Calculated properties

rVV10 predicts that an isolated sheet of Pt4S2Se3Te3 (space group Cm) (1L) (remark: doubtful) has a conduction band minimum below the vacuum level of 4.33 eV.
rVV10 gives a neutral selenium-site vacancy (site 1 of 3) in Mo3VS5Se3 (space group Pm) (24-site supercell, all Δμ = 0 relative to the elemental phases) a formation energy E_f of 2.56 eV.
rVV10 gives an aluminum-for-zirconium substitution in ZrTiSe4 (space group P2/m) (substitution level 1/4) a D(E) averaged from about 0.4 eV below to about 0.4 eV above E_F of 0.256 states/eV per atom.
Measurements on BiSeI (Pnma) find an ionisation energy of 6.3 eV (approximate, BiOI contamination on sample surface). r2SCAN+D3(BJ) predicts that the (010) surface plane of bismuth selenide iodide (BiSeI) (space group Pnma) (4.2 Å thick) has an IP of 6.34 eV.